Relaxed structures from a DFT study of these cases:
- interstitial O in Al3Zr (I4/mmm)
- interstitial O next to a vacancy of Zr in Al3Zr (I4/mmm)
- off-center O on Al's site in Al3Zr (I4/mmm)
- interstitial O next to a vacancy of Al in Al3Zr (I4/mmm)

They can include metastable forms and reference structures, such as a clean host or a free molecule. Learned potentials proposed many of the starting structures, and made any amorphous part.

A periodic cell (Al149OZr50), relaxed in r2SCAN:
200
Lattice="10.0055 -10.0055 -8.6106 10.0055 10.0055 8.6106 -10.0055 -10.0055 8.6106" pbc="T T T"
Zr 10.001 -10.004 -6.566
Al 7.997 -12.007 -6.437
Al 8.002 -8.002 -6.444
Al 12.005 -7.999 -6.435
Al 5.996 -12.007 -4.307
Al 7.996 -10.001 -4.308
Al 5.991 -7.995 -4.304
Al 10.003 -8.001 -4.306
Al 8.007 -6.003 -4.303
Al 12.007 -5.999 -4.304
Al 5.998 -14.009 -2.166
Al 5.998 -10.004 -2.166
Al 10.002 -10.006 -2.184
Al 6.005 -6.005 -2.157
Al 10.006 -6.002 -2.158
Zr 7.998 -12.007 -2.052
Zr 12.007 -8.002 -2.052
Zr 3.999 -12.007 -2.046
Zr 4.002 -8.004 -2.043
Zr 8.004 -8.005 -2.042
Zr 4.013 -4.009 -2.021
Zr 8.008 -4.004 -2.04
Zr 12.008 -4.002 -2.045
Zr 16.011 -3.996 -2.041
Al -0.006 -17.996 0.014
Al 2.001 -16.002 0.003
Al -0.001 -14.005 0.001
Al 3.999 -14.008 0
Al 1.998 -12.007 -0.001
Al 5.993 -12.007 -0.009
Al -0.001 -10.008 0.001
Al 3.999 -10.005 0
Al 7.999 -10.005 -0.006
Al 2.001 -8.011 0.003
Al 6.003 -8.005 0.002
Al 10.007 -8.01 0.002
Al -0.006 -6.017 0.014
Al 4.008 -6.008 0.007
Al 8.006 -6.006 0.002
Al 12.008 -6.008 0.002
Al 2.001 -4.013 0.021
Al 6.01 -4.008 0.009
Al 10.009 -4.006 0.003
Al 14.006 -4.008 0
Al 4.004 -2.001 0.016
Al 8.016 -2.001 0.006
Al 12.007 -2.001 0
Al 16.01 -2.001 -0.003
Al 2.001 0.011 0.021
Al 6.01 0.005 0.009
Al 10.009 0.004 0.003
Al 18.003 0.002 0.003
Zr -0.002 -16.005 2.047
Zr 4.001 -16.006 2.047
Zr -0.006 -12.007 2.047
Zr 4.001 -12.007 2.043
Zr 7.984 -12.007 2.01
Zr -0.002 -8.008 2.047
Zr 4.001 -8.007 2.047
Zr 8.006 -8.004 2.04
Zr -0.005 -4.003 2.045
Zr 4.005 -4.005 2.048
Zr 8.01 -4.005 2.047
Zr 12.006 -4.01 2.046
Zr 16.004 -4.005 2.043
Zr 4.005 0.003 2.048
Zr 8.01 0.003 2.047
Zr 12.006 0.008 2.046
Zr 16.004 0.003 2.043
Al -2.005 -14.006 2.162
Al 2 -14.005 2.163
Al -2.005 -10.007 2.162
Al 2 -10.009 2.163
Al 6.005 -10.005 2.167
Al -2.004 -6.006 2.167
Al 2 -6.009 2.176
Al 6.008 -6.009 2.171
Al 10.011 -6.017 2.166
Al 1.998 -2.001 2.163
Al 6.01 -2.001 2.171
Al 10.01 -2.001 2.164
Al 14.004 -2.001 2.159
Al 6.008 2.007 2.171
Al 10.011 2.015 2.166
Al 13.999 2.015 2.166
Al -4.006 -14.025 4.305
Al -0.004 -14.005 4.307
Al 4.007 -14.003 4.306
Al -2.02 -12.007 4.313
Al 2 -12.007 4.307
Al 6.033 -12.007 4.297
Al -4.006 -9.989 4.305
Al -0.004 -10.008 4.307
Al 4.007 -10.01 4.306
Al 8.056 -10.042 4.302
Al -1.999 -8.005 4.307
Al 2.002 -8.009 4.306
Al 6.024 -8.026 4.306
Al 9.999 -8.044 4.316
Al -4.015 -6.012 4.306
Al -0.002 -6.007 4.305
Al 4.01 -6.014 4.304
Al 8.011 -6.009 4.306
Al 12.004 -6.032 4.31
Al -2.01 -4.007 4.302
Al 2.002 -4.004 4.296
Al 6.011 -4.006 4.302
Al 10.009 -4.01 4.306
Al 14.003 -4.009 4.304
Al -0.003 -2.001 4.297
Al 4.005 -2.001 4.297
Al 8.011 -2.001 4.304
Al 12.006 -2.001 4.306
Al 2.002 0.002 4.296
Al 6.011 0.004 4.302
Al 10.009 0.008 4.306
Al 14.003 0.007 4.304
Al 4.01 2.011 4.304
Al 8.011 2.007 4.306
Al 12.004 2.03 4.31
Al 6.024 4.024 4.306
Al 9.999 4.042 4.316
Al 13.989 4.049 4.306
Al 4.005 -12.007 6.447
Al 4.007 -8.009 6.447
Al 7.997 -8 6.447
Al -0.003 -4.002 6.427
Al 4.005 -4.003 6.428
Al 8.008 -4.003 6.446
Al 4.005 0.001 6.428
Al 8.008 0.001 6.446
Al 4.007 4.007 6.447
Al 7.997 3.998 6.447
Al -3.993 -12.007 6.497
Al 0.001 -12.007 6.452
Al -4 -8.002 6.454
Al 0.001 -8.005 6.453
Al 12.006 -4.004 6.45
Zr 1.999 -2.001 6.544
Al 12.006 0.002 6.45
Al 12.009 3.998 6.47
Zr -5.992 -9.998 6.589
Zr -1.998 -10.003 6.571
Zr 2.002 -10.005 6.566
Zr 6.006 -10.011 6.569
Zr 10 -9.964 6.616
Zr -6.003 -6.003 6.567
Zr -2.001 -6.003 6.568
Zr 2.001 -6.006 6.559
Zr 6.003 -6.001 6.565
Zr 10.005 -6.002 6.569
Zr 6.01 -2.001 6.555
Zr 10.007 -2.001 6.563
Zr 6.003 1.999 6.565
Zr 10.005 2 6.569
Zr 10 5.962 6.616
Al 4.001 -10 8.61
Al -5.997 -8 8.617
Al -1.999 -8.002 8.613
Al 2.003 -8 8.613
Al 5.998 -8.003 8.609
Al -4.003 -6.003 8.612
Al 0.002 -5.998 8.612
Al 4 -6.006 8.608
Al 8.003 -5.999 8.61
Al -2.007 -4.002 8.605
Al 2 -4.009 8.565
Al 6.01 -4.002 8.603
Al -0.012 -2.001 8.574
Al 4.018 -2.001 8.562
Al 8.007 -2.001 8.607
Al 2 0.007 8.565
Al 6.01 0 8.603
Al 4 2.003 8.608
Al 8.003 1.997 8.61
Al 5.998 4.001 8.609
Al 7.998 6.001 8.614
Al 9.99 8.004 8.616
Zr 2.019 -2.001 10.529
Zr -1.999 -6.003 10.651
Zr 1.993 -5.964 10.664
Zr 6.006 -6.005 10.655
Al 4.022 -4.013 10.73
Zr 5.993 -2.001 10.654
Al 4.022 0.011 10.73
Zr 1.993 1.962 10.664
Zr 6.006 2.003 10.655
Al -4.001 -4.003 10.778
Al -0.018 -3.969 10.795
Al -0.018 -0.033 10.795
Al 3.994 3.988 10.776
O 2.223 -2.001 12.663
Al -1.949 -3.965 12.912
Al 3.984 1.954 12.916
Al 1.909 -3.894 12.982
Al 4.097 -2.001 12.966
Al 1.909 -0.109 12.982
Al -1.956 -2.001 14.986
Al 2.004 2.005 15.08
Al 1.96 -2.001 15.173

A periodic cell (Al149OZr50), relaxed in r2SCAN:
200
Lattice="10.0055 -10.0055 -8.6106 10.0055 10.0055 8.6106 -10.0055 -10.0055 8.6106" pbc="T T T"
Al 8.003 -12.006 -6.46
Al 8.006 -8.009 -6.456
Al 6.006 -12.006 -4.307
Al 8.009 -10.011 -4.309
Al 6.007 -8.011 -4.308
Al 10.008 -8.01 -4.309
Al 8.009 -6.01 -4.308
Al 12.004 -6.008 -4.307
Al 6.005 -10.011 -2.165
Al 6.002 -6.006 -2.165
Al 10.008 -6.009 -2.163
Zr 3.997 -4.003 -2.052
Zr 4.012 -15.997 -2.04
Zr 4.003 -12.007 -2.044
Zr 4.007 -8.018 -2.045
Zr 8.009 -8.011 -2.043
Zr 8.01 -4.008 -2.045
Zr 12.005 -4.006 -2.044
Zr 15.989 -4.011 -2.04
Al 2.001 -16.003 -0.001
Al -0.002 -14.006 0
Al 4.003 -14.005 0.003
Al 1.998 -12.008 0
Al 5.998 -12.006 0.001
Al -0.003 -10.011 0.002
Al 3.997 -10.007 0.001
Al 8 -10.006 0.006
Al 1.999 -8.012 -0.001
Al 5.999 -8.002 -0.001
Al 10.004 -8.01 0.009
Al 4.003 -6.005 -0.008
Al 8 -6.002 -0.001
Al 12.002 -6.009 0.005
Al 1.996 -4.013 -0.018
Al 6.004 -4.005 -0.006
Al 10.006 -4.002 0.002
Al 14.002 -4.007 0.001
Al 4.015 -2 -0.017
Al 8.011 -2.003 -0.001
Al 12.004 -2.002 0
Al 16.012 -2.003 -0.009
Al 10.008 0 0.002
Zr 0.002 -16.011 2.042
Zr 3.997 -16.01 2.044
Zr 0 -12.007 2.047
Zr 3.995 -12.007 2.044
Zr 7.979 -12.001 2.04
Zr -0.001 -8.005 2.045
Zr 3.992 -8.001 2.043
Zr 7.985 -7.984 2.035
Zr 0.002 -3.994 2.023
Zr 3.992 -3.995 2.032
Zr 8.003 -4.001 2.045
Zr 12.006 -4.003 2.046
Zr 16.008 -4 2.041
Zr 0.001 -0.005 2.015
Zr 3.996 -0.002 2.028
Zr 8.006 -0.002 2.047
Zr 12.007 -0.001 2.045
Zr 16.008 -0.003 2.042
Al 1.996 -1.997 2.134
Al -1.996 -14.01 2.161
Al 1.999 -14.009 2.162
Al -1.997 -10.004 2.167
Al 1.998 -10.006 2.164
Al 5.99 -9.998 2.161
Al 9.974 -10.011 2.165
Al -1.999 -6.002 2.16
Al 1.996 -6.001 2.157
Al 5.994 -5.997 2.156
Al 10.003 -5.999 2.166
Al 14.006 -6.003 2.158
Al 6.002 -2 2.158
Al 10.006 -2.002 2.162
Al 14.006 -2.002 2.161
Al 1.998 2 2.155
Al 6.004 2.002 2.167
Al 10.005 1.998 2.17
Al 14.008 1.998 2.161
Al -3.991 -14.015 4.305
Al 0.003 -14.009 4.305
Al 3.996 -14.01 4.304
Al -1.99 -12.009 4.307
Al 2 -12.008 4.305
Al 6.005 -12.012 4.296
Al -3.977 -9.998 4.31
Al 0.004 -10.005 4.307
Al 3.997 -10.006 4.302
Al 7.945 -9.99 4.284
Al -1.992 -7.998 4.308
Al 1.999 -8.001 4.305
Al 5.995 -7.999 4.302
Al 9.981 -7.942 4.303
Al -3.988 -5.988 4.307
Al 0.005 -5.999 4.306
Al 3.994 -5.998 4.303
Al 7.989 -5.988 4.305
Al 12.009 -5.991 4.313
Al -1.993 -3.996 4.303
Al 1.998 -3.996 4.301
Al 5.993 -3.993 4.303
Al 10.002 -3.996 4.305
Al 14.01 -3.999 4.306
Al 0.003 -2 4.298
Al 3.995 -1.999 4.3
Al 8.001 -2.001 4.306
Al 12.006 -2.001 4.306
Al 2.001 -0.002 4.3
Al 5.999 -0.004 4.304
Al 10.004 -0.004 4.307
Al 14.008 -0.004 4.304
Al 4.001 1.998 4.303
Al 8.001 1.994 4.306
Al 12.006 1.992 4.308
Al 6.011 4.01 4.306
Al 9.996 3.996 4.319
Al 14.013 3.989 4.304
Al 3.996 -12.008 6.444
Al 3.996 -7.999 6.448
Al 7.98 -7.985 6.448
Al 7.999 -3.996 6.448
Al 12.007 -3.999 6.448
Al 12.005 -0.005 6.448
Al 3.996 3.995 6.446
Al -3.984 -12.013 6.455
Al 0.003 -12.008 6.451
Zr 9.975 -9.985 6.503
Al -3.977 -7.985 6.464
Al 0.005 -7.998 6.456
Al -3.997 -3.995 6.457
Al 0.004 -3.995 6.457
Al 3.996 -3.996 6.46
Al 0.002 -0.007 6.459
Al 3.997 -0.005 6.458
Al 7.999 -0.005 6.45
Al 7.987 3.986 6.45
Al 12.013 3.978 6.456
Zr -5.932 -9.981 6.586
Zr -1.99 -10.003 6.569
Zr 2.001 -10.004 6.565
Zr 5.991 -10.003 6.563
Zr -1.99 -5.991 6.571
Zr 1.999 -5.994 6.573
Zr 5.993 -5.991 6.568
Zr 10 -5.993 6.568
Zr -1.996 -2.002 6.572
Zr 1.999 -2.001 6.576
Zr 5.996 -2.001 6.57
Zr 10.003 -2.001 6.565
Zr 1.998 1.994 6.569
Zr 5.994 1.991 6.568
Zr 10.001 1.99 6.568
Zr 9.986 5.929 6.586
Al 9.998 8.003 8.542
Al -8.009 -10.013 8.555
Al -3.987 -9.996 8.616
Al 3.999 -10.004 8.608
Al 7.989 -10.001 8.602
Al -5.996 -7.993 8.613
Al -1.992 -8 8.615
Al 2.002 -8.004 8.613
Al 5.994 -8.002 8.607
Al 10.009 -7.995 8.602
Al -3.995 -5.998 8.618
Al 0.001 -5.992 8.623
Al 3.999 -6 8.617
Al 8 -5.997 8.608
Al -1.996 -3.997 8.628
Al 1.997 -3.994 8.639
Al 6.002 -4 8.615
Al 0 -2.006 8.637
Al 4 -2 8.629
Al 8.005 -2.002 8.611
Al 2 -0.008 8.626
Al 6.002 -0.003 8.614
Al 3.996 1.994 8.619
Al 7.999 1.992 8.614
Al 5.995 3.995 8.612
Al 9.997 3.985 8.616
Al 7.995 5.996 8.602
Zr -1.996 -6.005 10.66
Zr 1.998 -6.017 10.656
Zr 6.009 -6.007 10.654
Zr 1.995 -1.996 10.697
Zr 6.021 -2.004 10.656
Zr 1.994 1.991 10.678
Zr 6.006 2.003 10.658
Al -4.003 -4.004 10.778
Al 4 -4.003 10.781
Al 4.006 -0.008 10.775
Al -0.003 -3.976 10.906
Al 2.026 -4.093 12.916
Al -1.987 -3.987 12.93
Al 4.075 -2.002 12.911
Al 2.108 0.116 12.921
Al 4.049 2.045 12.93
O 1.041 -1.14 13.641
Al 1.995 -1.998 14.943
Al -2.007 -2.02 14.984
Al 2.017 2.005 15.048

A periodic cell (Al149OZr50), relaxed in r2SCAN:
200
Lattice="10.0055 -10.0055 -8.6106 10.0055 10.0055 8.6106 -10.0055 -10.0055 8.6106" pbc="T T T"
Al 8.003 -8.011 -6.462
Al 6.003 -12.007 -4.306
Al 8.005 -10.007 -4.307
Al 6.006 -8.009 -4.308
Al 10.002 -8.01 -4.311
Al 8.004 -6.005 -4.309
Al 11.996 -6.011 -4.307
Al 6.009 -10.008 -2.162
Al 6.006 -6.005 -2.163
Al 10.003 -6.004 -2.164
Zr 4.006 -12.008 -2.042
Zr 4.01 -8.012 -2.042
Zr 8.006 -8.006 -2.042
Zr 4.001 -3.999 -2.046
Zr 8.003 -4.003 -2.047
Zr 12.004 -4.001 -2.043
Al 2 -16.01 0
Al 4.001 -14.007 0.004
Al 2.003 -12.009 0.003
Al 6.006 -12.003 -0.001
Al 0.002 -10.01 0.002
Al 4.005 -10.007 0.005
Al 8.01 -9.999 0.003
Al 2.006 -8.011 0.003
Al 6.005 -7.997 0
Al 10.009 -7.999 0
Al 0.009 -6.009 0.001
Al 4.009 -6.005 0.001
Al 8.006 -5.999 -0.002
Al 12.005 -6.001 -0.001
Al 2.001 -4.007 -0.001
Al 6.003 -4.002 -0.002
Al 10.005 -4.001 -0.001
Al 14.003 -4 0.005
Al 4.006 -2.001 -0.003
Al 8.003 -2.001 -0.001
Al 12.002 -2 0.002
Al 16.015 -1.997 -0.029
Al 6.002 -0.001 -0.001
Al 10.001 0.002 0.002
Zr -0.003 -16.012 2.042
Zr -0.003 -12.007 2.045
Zr -0.003 -8.004 2.044
Zr 3.999 -8 2.046
Zr 8.009 -7.988 2.04
Zr -0.005 -4 2.042
Zr 4.001 -4.001 2.044
Zr 8.004 -3.999 2.044
Zr 12.005 -3.999 2.047
Zr -0.008 -0.008 2.038
Zr 3.999 -0.003 2.042
Zr 8.004 -0.003 2.045
Zr 12.007 -0.003 2.044
Zr 16.011 -0.005 2.042
Zr 4.005 -12.005 2.061
Al -2.002 -6 2.148
Al 1.995 -2.002 2.149
Al 14.011 -2.002 2.148
Al -2.002 -14.009 2.159
Al 1.994 -14.009 2.165
Al -2.001 -10.007 2.161
Al 1.996 -10.003 2.159
Al 6.015 -9.991 2.15
Al 1.999 -6.001 2.159
Al 6.002 -5.998 2.168
Al 10.009 -5.998 2.162
Al -2.005 -2.005 2.174
Al 6.002 -2.002 2.159
Al 10.004 -2.001 2.161
Al 1.997 1.997 2.15
Al 6.002 1.994 2.165
Al 10.008 1.996 2.159
Al 14.01 1.999 2.159
Al -4.001 -14.008 4.305
Al -0.006 -14.008 4.304
Al 3.934 -14.018 4.298
Al -2.003 -12.006 4.306
Al 1.986 -11.998 4.313
Al 5.882 -11.84 4.29
Al -4.001 -10.006 4.306
Al -0.006 -10.003 4.306
Al 3.943 -9.953 4.321
Al 8.018 -9.952 4.311
Al -2.004 -8.002 4.305
Al 1.983 -7.988 4.307
Al 5.999 -7.99 4.306
Al 10.012 -7.994 4.307
Al -3.999 -6 4.305
Al -0.007 -5.995 4.304
Al 4 -5.998 4.307
Al 8.006 -5.998 4.306
Al 12.01 -5.999 4.307
Al -2.001 -4.003 4.305
Al 1.997 -4 4.302
Al 6.003 -4.001 4.305
Al 10.005 -4.001 4.306
Al 14.011 -3.999 4.305
Al -0.001 -2.001 4.303
Al 4 -2.002 4.302
Al 8.005 -2.003 4.306
Al 12.009 -2.004 4.305
Al 1.995 -0.003 4.3
Al 6.003 -0.006 4.304
Al 10.008 -0.006 4.306
Al 14.016 -0.007 4.304
Al 3.995 1.991 4.304
Al 8.013 1.986 4.313
Al 12.023 1.983 4.307
Al 5.993 3.934 4.298
Al 10.058 3.943 4.321
Al 14.013 4 4.307
Al -4.001 -12.007 6.446
Al -0.005 -12.006 6.447
Al -4.001 -8.002 6.447
Al -0.008 -7.998 6.449
Al -0.002 -3.997 6.449
Al 4 -3.999 6.448
Al 8.004 -4.001 6.446
Al 12.009 -4.001 6.447
Al 0.001 0.001 6.445
Al 4.001 -0.003 6.447
Al 8.005 -0.005 6.447
Al 12.013 -0.008 6.449
Al 4.012 -11.984 6.454
Al 3.985 -7.987 6.467
Al 8.008 -8.026 6.452
Al -3.998 -3.998 6.45
Al 3.995 3.995 6.451
Al 8.027 4.012 6.454
Al 12.024 3.985 6.467
Zr 6.008 6.008 6.534
Zr -6.003 -10.007 6.565
Zr -2.003 -10.004 6.566
Zr 1.988 -9.999 6.571
Zr 5.966 -9.953 6.582
Zr -5.999 -5.999 6.57
Zr -2.003 -5.999 6.569
Zr 1.994 -5.996 6.569
Zr 6.006 -6.004 6.565
Zr 10.004 -6.003 6.565
Zr -1.998 -1.998 6.569
Zr 1.999 -1.999 6.568
Zr 6.003 -2.002 6.563
Zr 10.007 -2.003 6.566
Zr 2 2 6.567
Zr 6.005 1.998 6.568
Zr 10.012 1.988 6.571
Zr 10.058 5.966 6.582
Al -8.012 -10.004 8.6
Al 3.997 -9.996 8.611
Al 8 -10.031 8.576
Al -6.004 -8.006 8.61
Al -2.004 -8.003 8.614
Al 1.995 -7.999 8.614
Al 5.999 -8.004 8.609
Al 10.007 -8.012 8.6
Al -4.001 -6.004 8.615
Al -0.001 -6.001 8.616
Al 4.001 -5.996 8.612
Al 8.004 -5.999 8.607
Al -1.998 -4 8.609
Al 2.008 -4 8.611
Al 6.004 -4.002 8.609
Al 10.004 -4.003 8.61
Al 0.006 -1.996 8.613
Al 4.007 -2 8.609
Al 8.004 -2.002 8.61
Al 2.007 0.004 8.611
Al 6.005 0 8.609
Al 4.005 2 8.609
Al 8.005 1.997 8.613
Al 6.006 3.998 8.616
Al 8.008 6.01 8.581
Al 9.98 8 8.576
Zr -1.986 -1.986 10.638
Zr 6.004 6.004 10.649
Zr -6.013 -6.013 10.651
Zr -1.999 -6 10.671
Zr 2.005 -6.007 10.656
Zr 6.004 -6.004 10.654
Al -4.007 -4.007 10.737
Zr 2.017 -1.996 10.65
Zr 6.006 -2.001 10.655
Zr 2.009 2.009 10.652
Zr 6.007 1.999 10.658
Al 0.014 -3.991 10.761
Al 4.007 -4.004 10.778
Al 0.01 0.01 10.783
Al 4.008 0.003 10.773
Al 4.005 4.005 10.771
Al -1.834 -4.123 12.901
Al 2.016 -4.006 12.917
Al 0.053 -1.988 12.922
Al 4.008 -2 12.916
Al 2.012 0.007 12.917
Al 4.006 2.004 12.917
O -2.974 -2.974 13.63
Al 1.979 -1.997 15.062
Al 2.004 2.004 15.065
Zr 0.016 0.016 15.173
